LAK run on orthorhombic CuGeO3, Na substituting for Ge, substitution level 1/6 (remark: not the ground state) finished: net spin magnetization integrated over the cell = 5 Bohr magnetons, largest atomic spin magnetic moment = 0.795 Bohr magnetons
hybrid DFT (HSE06) run on Cu2InMnSe4 (I-42m), Co substituting for Mn, substitution level 1/4 finished: net spin magnetization integrated over the cell = 14 Bohr magnetons, largest atomic spin magnetic moment = 4.387 Bohr magnetons